Computed values

Q: What does PBEsol give for gallium(III) phosphide (uniaxially strained by +1% along [110])?
A: The direction-averaged hole mass m_h (harmonic mean) is 0.212 m_0, the strain energy is 0.806 meV per atom and the longitudinal stress in uniaxial tension (+) or compression (−) is 1.348 GPa.
As measured, unstrained GaP (F-43m) has a hole mass of 0.6 m_e (single value).

Q: What does LDA give for Pt3PdTi4Si4 in P-43m, cubic?
A: The direction-averaged hole mass m_h (harmonic mean) is 0.803 m_0.

Q: What does rVV10 give for ScGe2SbTe5 in P3m1, trigonal ([1-100]–[0001] shear strain: +4.5%)?
A: The direction-averaged hole mass m_h (harmonic mean) is 0.188 m_0, the strain energy is 4.567 meV per atom and the shear stress is 0.734 GPa.

Q: What does PBE give for NbTaS5 in Pmm2, orthorhombic?
A: The direction-averaged hole mass m_h (harmonic mean) is 1.730 m_0.

Task: estimate the PBE result for rutile ZnF2 in P42/mnm (remark: doubtful).
Answer: direction-averaged hole mass m_h (harmonic mean) 3.393 m_0

Q: What does PBEsol give for Zn3HgCdTe5 in Cm, monoclinic?
A: The direction-averaged hole mass m_h (harmonic mean) is 0.118 m_0.

Task: estimate the PBE+D3(BJ) result for Sn3S4Se2 in Cm, monoclinic (biaxial ε_∥ = -1.5%, (001) plane).
Answer: direction-averaged hole mass m_h (harmonic mean) 0.718 m_0, strain energy 4.737 meV per atom and mean in-plane stress (negative in compression) -2.161 GPa

Q: What does PBEsol give for MoW2O9 in Cmmm, orthorhombic (biaxial ε_∥ = +1%, (010) plane) (remark: doubtful: the gap is so narrow that the bands may be inverted)?
A: The direction-averaged hole mass m_h (harmonic mean) is 1.910 m_0.